Simulation summary

| Formula | Symmetry | System | Method | Electronic DOS in a window of about ±0.4 eV centered on the Fermi energy [states/eV per atom] |
|---|---|---|---|---|
| RhMg4Ca | Pmma, orthorhombic | Cd_{Mg} center (6-fold site), site fraction 1/16 | LAK | 0.485 |